Crystal	Space group	Case	Method	Debye temperature Θ$_{D}$ from the average sound velocity [K]
HgMg$_{3}$S$_{3}$Se	No. 156	with the lattice vectors of HgCd$_{3}$S$_{3}$Se	PBE	257.0